Calculated properties

Compound	Symmetry	Functional	T_c obtained by solving the anisotropic Eliashberg equations [K]
TaH2	#225	anisotropic Eliashberg theory in PBEsol	5.1